Simulation summary

Calculations on one silicon atom on free-standing monolayer hexagonal BN with a 21.8° tilt boundary made of pentagons and heptagons, with B–B bonds (TS geometry for translocation, relaxed defect not the same on both sides, one termed the upper side) with r²SCAN+rVV10 (remark: bonds of the sheet break open) yield a sheet distortion energy ΔE_dist of 9.12 eV and a net magnetic moment of 0.00 μ_B.
With r²SCAN+rVV10, we obtain for one Ar atom on a free-standing trigonal prismatic (1H) MoSe2 monolayer with one top-plane Se atom removed (at the transition state for permeation) (remark: bonds of the sheet break open; new bonds form within the sheet) a sheet distortion energy ΔE_dist of 5.95 eV, a net magnetic moment of 0.00 μ_B, a largest antiparallel atomic moment, magnitude in the PAW sphere of 0.83 μ_B and a largest per-atom magnetic moment, absolute size within its PAW sphere of 0.83 μ_B.